Simulation summary

Q: What does LDA give for the (100) surface of CaScTiPt2 [I-4m2] (10.9 Å film)?
A: The E_vac − EF is 3.67 eV.

Q: What does SOGGA give for the (110) surface of NbW2Mo [Fm-3m] (11.2 Å film)?
A: The E_vac − EF is 4.62 eV.